## RhAl in Pm-3m, #221, isolated 1.05 nm thick (110) slab, 5 atomic layers, with 8 F atoms/nm² adsorbed in an ordered layer on the top face
PBEsol on rescaled r2SCAN geometries results
remark: not checked against measurements
fluorine adsorption energy ΔE_ads per adatom (referenced to ½ F2, negative if favorable, without zero-point correction): -3.54 eV